Calculated properties

## SnS-structured SnS in the monolayer limit, at +2% strain along the zigzag axis with the other axis held, uniform polarization reversal at fixed lattice
r2SCAN+rVV10 results
remark: not checked against measurements
activation barrier for polarization switching: 93.23 meV per 4-atom cell

## low-density amorphous InGaZnO₄ (5.24 g/cm³), O atom (bonded to 2 Ga at 1.76 to 1.79 Å), pristine structure from quench run 3
HSE06 on r2SCAN geometries results
remark: such values missed their lab check; a learned potential made the glass
¹⁷O quadrupolar coupling constant C_Q: -5.69 MHz

## In-Ga-Zn oxide (amorphous, 4:2:3 metal atomic ratio), O atom (bonded to 1 In and 2 Ga; 3.01 Å from the defect) at an O vacancy holding one H (charge -1; as H on metal; the missing O was bonded to 3 In; nearest metals In at 1.4 Å, In at 2.1 Å, In at 2.3 Å, Zn at 2.9 Å and Zn at 3.3 Å)
HSE06 on r2SCAN geometries results
remark: such values missed their lab check; a learned potential made the glass; it may ionize in a larger cell; metals trap two of the electrons, and in HSE06 such forms are almost never as stable as charge +1
¹⁷O quadrupolar coupling constant C_Q: 5.67 MHz

## reaction Ir(EtCp)(chd)* + O* → Ir(cyclo[CH2CHCHCHCHCH])(EtCp)* + OH* on Ir(111) precovered with 7.4 O per nm², 1.61 nm² cell, chd: 1,3-cyclohexadiene
optB88-vdW//rev-vdW-DF2 results
remark: the same calculation in rev-vdW-DF2 missed its lab check on clean surfaces' barriers; the barrier may be too high, as the path starts above the reactants' lowest state; it binds differently on the clean surface; the clean surface's cell may differ in width
change in apparent activation energy relative to the clean surface, both measured from the gas phase: 0.27 eV

## In-Ga-Zn oxide (amorphous, 1:2:1 metal atomic ratio), O atom (of a hydroxyl; neighbours Zn at 1.91 Å (which has 5 O), Ga at 2.02 Å (5 O); H at 0.967 Å; 0.97 Å from the defect) at interstitial H (charge -1; as a hydroxyl; nearest metals Zn at 2.3 Å, Ga at 2.4 Å, Zn at 2.9 Å, In at 2.9 Å and Ga at 3.0 Å)
LAK ΔSCF on r2SCAN geometries results
remark: a learned potential made the glass; metals trap two of the electrons, and in HSE06 such forms are almost never as stable as charge +1; includes a lasting rearrangement of the glass; without the cell's charged background, about 0.2 eV higher per unit of positive charge
E_B(O 1s) − ⟨E_B(O 1s, defect-free film)⟩: 1.22 eV

## β-Si3N4 (P63/m), Si on N's site, charge +2, spin 1/2, on the N site with 3 Si at a mean 1.73 Å, about C1 symmetry, nucleus: Si with 3 N at 1.69 to 1.72 Å and 1 Si at 2.21 Å, 2.21 Å from the atom with the most spin
PBEsol on HSE06 geometries results
remark: the isotropic part lacks core polarization
²⁹Si isotropic hyperfine coupling constant: -16.6 MHz
b(²⁹Si) (A∥ = a + 2b): -3.46 MHz

## a-Ga-Zn-O (Ga:Zn = 1:2) containing an H_i defect, sample mean
HSE06 + transition-state theory with r2SCAN prefactors results
remark: a learned potential made the glass; the activation energy is too high, to judge by measurements
log10 of the defect diffusion coefficient in cm²/s at 100 °C, with the Fermi level at the CBM and trapping at charge -1: -19.4
log10 of the defect diffusion coefficient in cm²/s at 200 °C, with the Fermi level at the CBM and trapping at charge -1: -15.6
log10 of the defect diffusion coefficient in cm²/s at 300 °C, with the Fermi level at the CBM and trapping at charge -1: -13.1
log10 of the defect diffusion coefficient in cm²/s at 400 °C, with the Fermi level at the CBM and trapping at charge -1: -11.4

## P42/nmc tetragonal Hf₀.₅Zr₀.₅O₂, La on 12.5% of cation sites, compensating O vacancies on 3.12% of O sites, film constrained in plane to the (111) net of the polar phase, biaxially strained by 0%, own lowest-energy orientation, alloy modeled by one Hf₁₄Zr₁₄La₄O₆₂ SQS
HSE06 on r2SCAN+rVV10 geometries results
remark: not checked against measurements; the tetragonal cell is distorted, and is tetragonal only on average
calculated band gap (counting any defect levels): 5.56 eV

## a-SiO₂ (4.1 OH/nm²), reaction [C2H3O2]* + Ru(EtCp)(dmpd) → dmpd* + [C2H3O2]Ru(EtCp)* (Ru(EtCp)(dmpd) = (2,4-dimethylpentadienyl)(ethylcyclopentadienyl)ruthenium) at a full inhibitor layer of acetic acid (bound by AcOH + OH* → C2H3O2* + H2O; 3.4 per nm²), 1.45 nm² supercell
rev-vdW-DF2//r2SCAN+rVV10 results
remark: not checked against measurements; a higher saddle may lie on the way; crowded by its periodic images; from a constrained structure, not a true saddle; one patch of a glass that a learned potential made; the slab has a lower form
activation barrier from the adsorbed state: 3.10 eV

## single hydrogen atom at an oxygen vacancy site in amorphous In-Ga-Zn oxide, cation ratio In:Ga:Zn = 4:1:1, mean over 3 sites with 4 In around the site, Fermi level at the conduction band minimum, against ½O2 and ½H2
HSE06 results
remark: a learned potential made the glass; not checked against measurements; some of its traps are shallow in r2SCAN, and may ionise in a larger cell
defect formation energy, q = -1: 4.96 eV

## gas-phase reaction GaCl2(NHEt) → GaHCl2 + HN=CHMe
transition-state theory on CCSD(T)//PBE0-D3(BJ) results
remark: not checked against measurements
log10 k∞ (s⁻¹) at 200 °C: -5.8
log10 k∞ (s⁻¹) at 300 °C: -2.5
log10 k∞ (s⁻¹) at 400 °C: -0.2

## c-boron phosphide, Zr_{B} center
r2SCAN results
closest zirconium–phosphorus distance, charge state +1: 2.28 Å
Zr off-site displacement, q = +1: 0.88 Å
closest zirconium–phosphorus distance, charge state 0: 2.33 Å
Zr off-site displacement, q = 0: 0.86 Å